DFT results

Q: What does DFT-HSE06 give for N on O's site in amorphous InGaZnO4 of low density (5.24 g/cm³) (at an O site originally bonded to Zn at 1.86 Å, Zn at 1.89 Å, In at 2.05 Å) (remark: a learned potential made the glass; not checked against measurements, and a related check on crystals missed; the RPA puts such levels lower in energy; one site in one model)?
A: The (+/−) level's depth below the conduction band minimum is 1.00 eV.